Mg5Au(10-10) slab (space group R32), 6.2 Å film by DFT-LDA → electron work function 3.14 eV